Computed values

tetragonal Ba₄Zr₃O₁₀ in I4/mmm by SevenNet-l3i5+D3(BJ) (machine-learned potential) → lowest optical phonon frequency at Γ (imaginary shown as negative) 53.26 cm-1
tetragonal Sn₃SeTe₂ in I4/mmm by WC → lowest optical phonon frequency at Γ (imaginary shown as negative) -35.37 cm-1
hexagonal La₂O₂S in P3̄m1, +1.5% isotropic strain within the (0001) plane by DFT (r2SCAN) → lowest optical phonon frequency at Γ (imaginary shown as negative) 101.9 cm-1
Ni5GeAs in P4/mmm by DFT-PBEsol → lowest optical phonon frequency at Γ (imaginary shown as negative) 143.0 cm-1
orthorhombic Ag₂POF₅ in Imm2 by DFT-PBEsol (remark: doubtful: two programs disagree under PBEsol) → lowest optical phonon frequency at Γ (imaginary shown as negative) -40.76 cm-1
wurtzite CdO, under uniaxial strain of +2% in the [112̄0] direction by PET-OMat-S (machine-learned potential) → lowest optical phonon frequency at Γ (imaginary shown as negative) 64.26 cm-1
tetragonal Mg₂AuAlTe₄ in I4̄2m by DFT (r2SCAN) → lowest optical phonon frequency at Γ (imaginary shown as negative) 27.65 cm-1
tetragonal GePb₂C₂Sn in I4̄m2 by PET-OMat-S (machine-learned potential) → lowest optical phonon frequency at Γ (imaginary shown as negative) 39.70 cm-1
rhombohedral Nb₃Ru₂Mo₂ in R3̄m by PET-OMat-S (machine-learned potential) → lowest optical phonon frequency at Γ (imaginary shown as negative) 115.7 cm-1
ZrTiNi2Ge4 in P4mm by SevenNet-l3i5 (machine-learned potential) → lowest optical phonon frequency at Γ (imaginary shown as negative) 85.12 cm-1
trigonal TlAgPtF₆ in P312 by DFT-PBEsol → lowest optical phonon frequency at Γ (imaginary shown as negative) 18.96 cm-1, mean clamped-ion dielectric constant 3.203, long-wavelength index of refraction (isotropic average) 1.790
dhcp Al in P6₃/mmc, +1.5% isotropic strain within the (0001) plane by DFT (LDA) → lowest optical phonon frequency at Γ (imaginary shown as negative) 84.59 cm-1
ScRhPb in Pnma by MACE-MPA-0 (machine-learned potential) → lowest optical phonon frequency at Γ (imaginary shown as negative) 55.60 cm-1
tetragonal YSc₂InC in P4/mmm by DFT-PBEsol → lowest optical phonon frequency at Γ (imaginary shown as negative) 104.0 cm-1
rhombohedral AgTlO₂ in R3̄m by DFT-PBEsol → lowest optical phonon frequency at Γ (imaginary shown as negative) 74.32 cm-1
Ag3TiF7 in R3m by PET-MAD-S 1.6 (machine-learned potential) → lowest optical phonon frequency at Γ (imaginary shown as negative) 64.21 cm-1
trigonal InCdTiCl₆ in P312 by DFT (r2SCAN) → lowest optical phonon frequency at Γ (imaginary shown as negative) 36.94 cm-1
cubic BeTiIrAl in F4̄3m by DFT (LDA) → lowest optical phonon frequency at Γ (imaginary shown as negative) 202.6 cm-1
Mg2CuFeO3Se in P4/nmm by PET-OMat-S (machine-learned potential) → lowest optical phonon frequency at Γ (imaginary shown as negative) -242.0 cm-1
trigonal GeBi₂Sb₂S₇ in P3̄m1 by rVV10 → lowest optical phonon frequency at Γ (imaginary shown as negative) -61.50 cm-1
monoclinic Sn₄PbSiN₂ in P2/m by HISS → lowest optical phonon frequency at Γ (imaginary shown as negative) -292.4 cm-1
tetragonal Ga₂AlAs₃ in I4̄m2, -2.4% isotropic strain within the (001) plane by DFT (r2SCAN) → lowest optical phonon frequency at Γ (imaginary shown as negative) 77.37 cm-1
cubic Ti₃PbO in Pm3̄m by DFT-PBEsol → lowest optical phonon frequency at Γ (imaginary shown as negative) 107.7 cm-1
trigonal CsK₅Sb₂ in P3m1 by PET-OMAD-S (machine-learned potential) → lowest optical phonon frequency at Γ (imaginary shown as negative) 34.75 cm-1
YZr4Mn5 in P4/mmm by PET-OMat-S (machine-learned potential) → lowest optical phonon frequency at Γ (imaginary shown as negative) 42.74 cm-1
tetragonal Ti₆IrCo in I4/mmm by MACE-MPA-0 (machine-learned potential) → lowest optical phonon frequency at Γ (imaginary shown as negative) 123.9 cm-1
monoclinic Mn₇Ni₃ in C2/m by DFT-PBEsol (remark: not the ground state; doubtful) → lowest optical phonon frequency at Γ (imaginary shown as negative) 144.3 cm-1
rhombohedral Hg₄ZnSe₂Te₃ in R3m by Stillinger-Weber (force field) → lowest optical phonon frequency at Γ (imaginary shown as negative) 23.91 cm-1
tetragonal La₂AgPtGa₄Al₈ in I4/mmm by DFT-PBEsol → lowest optical phonon frequency at Γ (imaginary shown as negative) 74.91 cm-1
trigonal TlZnSbBr₆ in P312 by PET-OMAD-S (machine-learned potential) → lowest optical phonon frequency at Γ (imaginary shown as negative) 14.75 cm-1
TiZr3Rh4 in Pmmm by PET-OMat-S (machine-learned potential) → lowest optical phonon frequency at Γ (imaginary shown as negative) -37.44 cm-1
tetragonal YbMn₂Ga₂ in I4/mmm by DFT-PBEsol (remark: not the ground state) → lowest optical phonon frequency at Γ (imaginary shown as negative) 88.69 cm-1